DFT results

r2SCAN meta-GGA predicts that Sc4MgGa3 (space group R-3m) has a magnetic moment of 0.0 μB/atom.

r²SCAN+U predicts that Cs2KNpCl6 (space group R-3m) has a magnetic moment of 0.4 μB/atom.

r2SCAN meta-GGA gives MnFe2Pd9 (space group P4/mmm) a magnetic moment of 1.1 μB/atom.

r2SCAN meta-GGA gives EuYbCd2Sn2 (space group P3m1) a magnetic moment of 0.0 μB/atom.

r2SCAN meta-GGA predicts that La3Rh6Sb2 (space group Im-3m) has a magnetic moment of 0.0 μB/atom.

r²SCAN+rVV10 predicts that Rb3Ce2MnS6 (space group C2/m) has a magnetic moment of 0.0 μB/atom.

r2SCAN meta-GGA predicts that Li6CuF8 (space group I4/mmm) has a magnetic moment of 0.1 μB/atom.

r2SCAN meta-GGA gives CaPdUSe3 (space group P2_1/m) a magnetic moment of 0.4 μB/atom.

r²SCAN+rVV10 predicts that Nb2MoSe2S4 (space group Cm) has a magnetic moment of 0.0 μB/atom.

r²SCAN+rVV10 predicts that C28H28MnN6O12 (space group P-1) has a magnetic moment of 0.1 μB/atom.

r2SCAN meta-GGA predicts that FeCoPd6 (space group P4/mmm) has a magnetic moment of 1.0 μB/atom.

r²SCAN+U gives SrNi2O4 (space group P2_1/m) a magnetic moment of 0.3 μB/atom.

r2SCAN meta-GGA predicts that rhombohedral Gd2Fe17 has a magnetic moment of 1.5 μB/atom. Experimentally, it has a saturation moment per atom of 1.21 μB (Th2Zn17 type, 4.2 K).

r²SCAN+rVV10 predicts that Cs6MnTe4 (space group P6_3mc) has a magnetic moment of 0.5 μB/atom.

r2SCAN meta-GGA predicts that LaCoAs2 (space group P4/nmm) has a magnetic moment of 0.0 μB/atom.

r²SCAN+rVV10 predicts that KZnTiSe3 (space group P21/m) has a magnetic moment of 0.2 μB/atom.